low-density amorphous structure of InGaZnO4 at 5.53 grams per cubic centimetre, Ga atom (neighbours O at 1.84, 1.87, 1.88 and 1.92 Å; nearest metal Ga at 2.82 Å; 2.29 Å from the defect) at an O vacancy (charge +2; the missing O was bonded to 1 Ga and 3 Zn; nearest metals Ga at 2.3 Å, Zn at 2.6 Å, Zn at 3.1 Å, Zn at 3.5 Å and Ga at 3.6 Å) by r2SCAN ΔSCF (remark: not checked against measurements; a learned potential made the glass; without the cell's charged background, about 0.2 eV higher per unit of positive charge) -> Ga 2p XPS binding energy shift vs. the mean over Ga atoms in the defect-free film 0.71 eV
amorphous SiO2 with 4.1×10¹⁴ OH/cm², reaction O-[C2H6ClSi]* + Ru(EtCp)2 → O-Ru(EtCp)* + [C2H6ClSi]EtCp (Ru(EtCp)2 = bis(ethylcyclopentadienyl)ruthenium) at a full inhibitor layer of dichlorodimethylsilane (bound by SiMe2Cl2 + H* → SiC2H6Cl* + HCl; 2.8 per nm²), less one molecule per cell,, 1.45 nm² cell by HSE06-D3(BJ)//r2SCAN+rVV10 (remark: not checked against measurements; from a constrained structure, not a true saddle; one patch of a glass that a learned potential made; the slab has a lower form) -> ΔE_TS (vs. separated reactants) 2.19 eV, barrier height measured from the adsorbed state 3.13 eV